First-principles data

Q: What does HSE06 on r2SCAN+rVV10 geometries give for a free-standing (001) slab of tetragonal (P42/nmc) HfO₂ with 4 cation layers (Miller indices refer to a 3.6 × 3.6 × 5.2 Å cell, 2 O per 25 Å² cell on each surface replaced by 2 F each) (remark: not checked against measurements; the film left that phase as it relaxed, and what it became depends on the search; the bare film is only metastable)?
A: The total-energy change per oxygen atom of the bare film replaced by 2 F, with uptake of HF and release of H₂O (exothermic if negative) is -2.186 eV.

Q: What does PBEsol on r2SCAN+rVV10 geometries give for a free-standing (100) slab of tetragonal (P42/nmc) Hf₀.₅Zr₀.₅O₂ with 8 cation layers (hkl for a 3.6 × 3.6 × 5.2 Å cell, Hf/Zr planes alternating, 1 × (O → 2 F) per face per 37 Å²) (remark: not checked against measurements; the bare film is only metastable; it may have no barrier to the lower form; only metastable)?
A: The total-energy change per oxygen atom of the bare film replaced by 2 F, with uptake of HF and release of H₂O (exothermic if negative) is -2.937 eV.

Q: What does r2SCAN on r2SCAN+rVV10 geometries give for a free-standing ZrO₂ slab (parent phase: polar orthorhombic Pca21, orientation: (100), cation layers: 4) (top and bottom surfaces each with 2 adsorbed H₂O per 26 Å² cell, polar direction c) (remark: the same calculation in r2SCAN+rVV10 missed its lab check; the bare film is only metastable)?
A: The adsorption energy per H₂O relative to the bare film (negative if favorable) is -1.623 eV.